Simulation summary

a-Si2N2O, reaction Si-N + CH3OH → Si-OCH3 + H-N of one molecule with one Si-N bond, at one 1.75 Å bond picked as typical, with the attacked Si bonded to 1 O and 3 N, and the leaving N to 3 Si at angles of 87° and 134° to the bond, with the molecule beside it, before it reacts by r2SCAN+rVV10 (remark: a learned potential made the glass; other bonds change too) -> separation between the Si under attack and the departing N 1.76 Å, Si–O_mol distance at the attacked Si 3.47 Å, distance of the transferred hydrogen atom from the molecule's oxygen atom 0.98 Å, d(N_leaving–H_transferred) 3.77 Å